Simulation summary

- ZrTiN<sub>2</sub>O [C2/m]: r2SCAN+rVV10 (remark: doubtful: the cell and its end members may not have kept one structure) mixing enthalpy with respect to C2/m Ti<sub>2</sub>N<sub>2</sub>O and C2/m Zr<sub>2</sub>N<sub>2</sub>O -45.96 meV atom⁻¹